First-principles data

Task: estimate the RPBE result for Ta-for-Sc substitution at the Σ3 (112)[11̄0] STGB of L1₂-ordered Al₃Sc (0.61 solute atoms/nm²) (remark: not checked against measurements).
Answer: segregation energy from the same sort of site in bulk Al3Sc (negative if bound) (most stable site) -0.65 eV